Simulation summary

Cu4Ag2AsPS8 (space group No. 6)
functional: MS-PBEl
theoretical electronic band gap: 0.90 eV

Ta5VMo4 intermetallic (space group No. 123), (110) surface, 4.5 Å thick film
functional: WC
remark: doubtful
DOS near EF (about ±0.2 eV): 1.302 states/eV per atom

CsAgPbF6 (space group P312), Ga substituting for Pb, 16.7% Ga
functional: HSE06
remark: doubtful: the run may have ended in a false, metastable or unconverged electronic or spin state
theoretical width of the largest electronic gap close to EF: 2.686 eV
theoretical highest occupied to lowest unoccupied eigenvalue gap: 0.000 eV
maximum local spin moment: 0.230 μ_B

monoclinic lanthanum orthotantalate, cadmium dopant on a lanthanum site, on 1 of 4 sublattice sites
functional: optPBE-vdW
cell spin magnetic moment: 0.999 μ_B
maximum local spin moment: 0.137 μ_B